DFT results

a-InGaZnO4 model prepared by cooling at 3 K/ps, O atom (bonded to 2 In and 2 Ga at 1.81 to 2.29 Å), defect-free, quenched sample 8 | r²SCAN (remark: such values missed their lab check; a learned potential made the glass) | quadrupole coupling C_Q of ¹⁷O: -2.12 MHz | field-gradient asymmetry η: 0.87